Within RPBE//rev-vdW-DF2, N$_2$H$_4$ on Ir(211) (remark: the same calculation in rev-vdW-DF2 missed its lab check on binding energies) is found to have a Gibbs adsorption energy within the harmonic approximation at 200 °C and 10 Pa of 0.07 eV, a Gibbs adsorption energy within the harmonic approximation at 300 °C and 10 Pa of 0.32 eV and a Gibbs adsorption energy within the harmonic approximation at 400 °C and 10 Pa of 0.58 eV.

BaPd$_2$Sb$_2$ in I4/mmm (relaxed using the r2SCAN functional) was studied in hybrid DFT (HSE06) (remark: without dispersion, so weakly bound layers or chains may lie too far apart), where its G/A (ballistic) across (001) equals 0.535 ×10¹⁵ S/m², its G/A (ballistic) across (100) equals 0.445 ×10¹⁵ S/m², its G/A (ballistic) across (110) equals 0.431 ×10¹⁵ S/m², its G/A (ballistic) across (101) equals 0.461 ×10¹⁵ S/m² and its G/A (ballistic) across (111) equals 0.445 ×10¹⁵ S/m².

Within hybrid DFT (HSE06), a pair made of a magnesium-on-gallium substitution and an oxygen-on-nitrogen substitution in hexagonal gallium(III) nitride (most stable geometry for each charge state) (remark: not checked against measurements) is found to have a relaxation volume in charge state 0 of 2.4 Å^3, a strain derivative of the formation energy in charge state 0 under tensile biaxial strain in the (001) plane of -59 meV/%, a lowest slope of formation energy vs. tensile strain among defect orientations, uniaxial stress along [100], charge 0 of -21 meV/% and a maximum ∂E$_{form}$/∂ε over orientations, uniaxial tension along [100] with lateral relaxation, charge state 0 of -19 meV/%.

Within PBEsol on r2SCAN+rVV10 geometries, the 180° polarization domain wall on (10-10) in wurtzite-structure Al$_{0.833}$Lu$_{0.167}$N (IDB*-type inversion domain wall (zigzag), one random occupation of a 216-site cell) (remark: not checked against measurements) is found to have a domain wall formation energy (DWE) of 196 mJ/m² and an average domain wall migration barrier per unit area for a one-step advance of a flat wall of 444 mJ/m².

A surface O atom (bonded to 3 Zn, and to Si of the adsorbate; 0.2 Å above the adsorbate-free surface's top heavy atom) beside the adsorbed product of the step SiMe3(NMe2) → SiMe3* + NMe2* on clean wz-ZnO(10-10) surface (at a coverage of 0.75/nm²) was studied in r2SCAN+rVV10 (remark: the product may have lower forms), where its min. O-Zn bond distance equals 2.05 angstrom, its length of the longest oxygen–zinc bond equals 2.17 angstrom and its length of the O-Si bond to the adsorbed species equals 1.69 angstrom.

the dissociation of SiH$_2$I* into SiHI* and H* on the Si-terminated TiSi(210) surface (lattice parameters b < c < a) was studied in RPBE//rev-vdW-DF2, where its reaction barrier measured from the adsorbed reactant equals 0.38 eV.

A Ga atom (bonded to 4 O; 3.44 Å from the defect) at an O vacancy (charge +2; the missing O was bonded to 1 In, 1 Ga and 2 Zn; nearest metals Zn at 2.1 Å, Zn at 2.2 Å, In at 2.4 Å, Ga at 2.5 Å and In at 3.0 Å) in In-Ga-Zn oxide (amorphous, 2:1:3 metal atomic ratio) was studied in DFT (r2SCAN) (remark: such values missed their lab check; a learned potential made the glass), where its nuclear quadrupole coupling constant C_Q of ⁷¹Ga equals 24.1 MHz and its quadrupolar asymmetry equals 0.54.

Within RPBE//rev-vdW-DF2, CH$_3$* → CH$_2$* + H* on CH$_3$-precovered Ru(0001) (6.9 CH$_3$/nm²) (slab area 1.02 × 10⁻¹⁴ cm² per cell) is found to have a reaction barrier measured from the adsorbed reactant of 0.70 eV, a reverse activation barrier from the separately adsorbed products of 0.26 eV and a difference in gas-referenced transition-state energy between the covered and clean surfaces (covered − clean) of 0.71 eV.

A Ga atom (neighbours O at 1.90, 1.91, 1.94, 1.97 and 1.99 Å; nearest metal Ga at 2.81 Å) in amorphous InGaZnO$_4$ quenched at 3 K/ps (sample 8, generated by quenching, no defect introduced) was studied in DFT (r2SCAN) (remark: not checked against measurements; a learned potential made the glass), where its initial-state gallium 1s core-electron binding energy minus its mean value in the film without defects equals -0.11 eV.

InGaZnO$_4$:Sb (R3m, 11.1% substitution on the Zn site, [Sb] = 1.4×10²¹ cm⁻³) (Ga and Zn on separate crystal planes, periodically arranged neutral dopants, cell fixed to the undoped r2SCAN one, spin-orbit interaction omitted) was studied in LAK on r2SCAN geometries (remark: not checked against measurements), where its VBM energy of the doped crystal relative to the pristine VBM, after alignment at the host cores equals -0.160 eV, its spectral weight retained by the valence band edge equals 78 %, its atom-projected weight of Sb at the valence band edge E$_V$ equals 0.3 %, its CBM energy of the doped crystal relative to the pristine CBM, after alignment at the host cores equals 0.551 eV, its spectral weight retained by the conduction band edge equals 57 % and its atom-projected weight of Sb at the conduction band edge E$_C$ equals 14 %.

Within DFT (r2SCAN), o-ZrO$_2$ (Pca21) with 6.25 cation % La filled layer by layer into adjacent cation planes stacked along [001] and compensating vacancies at 1.56% of the O positions (stress-free Zr$_{30}$La$_2$O$_{63}$ cell, monodomain, 1 = long axis, 3 = polarization direction with fluorite as the nonpolar reference) (remark: not checked against measurements) is found to have a second-order elastic constant C11 of 321 GPa, a second-order elastic constant C22 of 351 GPa, a second-order elastic constant C33 of 340 GPa, a second-order elastic constant C23 of 109 GPa, a second-order elastic constant C13 of 98 GPa and a second-order elastic constant C12 of 126 GPa.

The reaction HCl(g) → HCl(surface, split or whole) on HCl/a-Al$_2$O$_3$ (coverage 14.4 nm⁻², clean starting surface) (periodic surface cell, 1.11 nm² in area) was studied in (RPA+rSE)@PBEsol//r2SCAN+rVV10 (remark: not checked against measurements; a rebuilt layer, which a real surface needn't reach; one patch of a glass that a learned potential made), where its coverage-averaged reaction energy, 0 → this coverage equals -0.74 eV.